Compound; Symmetry; Case; Method; Remark; Result
monoclinic Pt4S4Se3Te; Pm; Cl substituting for S (site 3 of 4), 1 of 8 replaced; mBEEF; -; density of states within about 0.4 eV of the Fermi level 0.226 states/eV per atom
hexagonal Mg6CuGa2; P-62m; neutral Mg vacancy (13-fold site), supercell of 27 atoms; r2SCAN; -; density of states within about 0.4 eV of the Fermi level 0.332 states/eV per atom
MnIrPtGa; I-4m2; Al substituting for Ga, 1 in 8; r2SCAN; -; "density of states within about 0.4 eV of the Fermi level 0.235 states/eV per atom; spin polarisation near the Fermi level 1.28 %; net spin moment of the cell 0.105 μB; largest spin moment on one atom 3.976 μB"
Ta11Nb; Cmmm; Pb substituting for Ta (site 2 of 5), 9.09% Pb; r2SCAN+SOC; -; density of states within about 0.4 eV of the Fermi level 0.923 states/eV per atom
cubic Sr2ZrAlO6; Fm-3m; -; WC; -; density of states within about 0.4 eV of the Fermi level 0.475 states/eV per atom
tetragonal LaAuBi2; P4/nmm; Ag substituting for Au, 1 of 8 replaced; PBEsol; -; density of states within about 0.4 eV of the Fermi level 0.409 states/eV per atom
Zr3AlC2 MAX phase; -; Ge substituting for C, 1 of 12 replaced; HSE06; -; density of states within about 0.4 eV of the Fermi level 0.242 states/eV per atom
rhombohedral PtPdAgB; R3m; -; r2SCAN+D3(BJ); -; density of states within about 0.4 eV of the Fermi level 0.220 states/eV per atom
La2Nb2O5S2; I4/mmm; N substituting for O (4-fold site), 10% N; r2SCAN+D3(BJ)-ATM; -; density of states within about 0.4 eV of the Fermi level 0.307 states/eV per atom
triclinic RhCo5Ni4; P1; -; HSE06; doubtful: the cell isn't fully relaxed; "density of states within about 0.4 eV of the Fermi level 0.298 states/eV per atom; spin polarisation near the Fermi level -28.03 %; largest spin moment on one atom 2.277 μB"
tetragonal Ir4NiCuGa2; P4/mmm; neutral Ni-on-Ga antisite defect (site 2 of 2), supercell of 32 atoms; PBEsol; -; "density of states within about 0.4 eV of the Fermi level 0.972 states/eV per atom; spin polarisation near the Fermi level -5.89 %; net spin moment of the cell 6.038 μB; largest spin moment on one atom 0.707 μB"
orthorhombic Sc3Mn2IrSnGe2; Amm2; -; TPSS; -; "density of states within about 0.4 eV of the Fermi level 0.671 states/eV per atom; spin polarisation near the Fermi level -24.00 %; largest spin moment on one atom 3.275 μB"
monoclinic PtNb2S4Se2; C2/m; neutral Pt-on-S antisite defect (next to 3 Nb), supercell of 27 atoms; GFN1-xTB (tight binding); -; density of states within about 0.4 eV of the Fermi level 0.513 states/eV per atom
cubic TiMoMn4; F-43m; Nb substituting for Ti, 1 of 4 replaced; HSE06; -; density of states within about 0.4 eV of the Fermi level 0.774 states/eV per atom
tetragonal HfNbAu; P4/nmm; Zr substituting for Hf, 1 of 8 replaced; PBEsol; -; density of states within about 0.4 eV of the Fermi level 0.762 states/eV per atom
tetragonal Sc2ZrAlC; P4/mmm; -; rMS-RPBEl; -; density of states within about 0.4 eV of the Fermi level 0.390 states/eV per atom
double perovskite Ba2NiOsO6; -; Rb substituting for Ba, 1 of 8 replaced; vdW-DF-cx; -; "density of states within about 0.4 eV of the Fermi level 0.606 states/eV per atom; spin polarisation near the Fermi level 18.07 %; net spin moment of the cell 13.11 μB; largest spin moment on one atom 1.527 μB"
orthorhombic SrIrIn6; Pmma; neutral Sr-on-In antisite defect (site 1 of 5), supercell of 32 atoms; r2SCAN; -; density of states within about 0.4 eV of the Fermi level 0.311 states/eV per atom
triclinic Sc6Ge2PS3; P-1; I substituting for S (site 2 of 2), 1 of 9 replaced; optPBE-vdW; -; density of states within about 0.4 eV of the Fermi level 0.298 states/eV per atom
hexagonal LaPdGa; P-6m2; -; HSE06; -; "density of states within about 0.4 eV of the Fermi level 0.629 states/eV per atom; shear modulus (Hill average) 13.02 GPa; Young's modulus (Hill average) 36.95 GPa; elastic constant C11 114.2 GPa; elastic constant C12 100.1 GPa; elastic constant C13 57.00 GPa"
tetragonal AgZn2MnS4; I-42m; Sb substituting for S, 1 of 16 replaced; rev-vdW-DF2; -; "density of states within about 0.4 eV of the Fermi level 0.289 states/eV per atom; spin polarisation near the Fermi level 79.78 %; net spin moment of the cell 14.97 μB; largest spin moment on one atom 3.734 μB"
orthorhombic ScZr2Fe; Pnma; -; PBEsol; -; density of states within about 0.4 eV of the Fermi level 1.097 states/eV per atom
tetragonal NiAl2O4; I4_1/amd; Be substituting for Ni, 1 of 4 replaced; LDA+U; -; "density of states within about 0.4 eV of the Fermi level 0.166 states/eV per atom; spin polarisation near the Fermi level -100 %; net spin moment of the cell 6 μB; largest spin moment on one atom 1.744 μB"
La2Rh3PtP4; C222; neutral Pt-on-Rh antisite (4-fold site), 30-atom cell; vdW-DF2; -; density of states within about 0.4 eV of the Fermi level 0.473 states/eV per atom